{"compound": "Ca3MnReO7", "space_group": "I4mm", "method": "revPBE", "remark": "doubtful: it includes the strain energy of another functional's geometry", "heat of formation [eV atom⁻¹]": -2.24}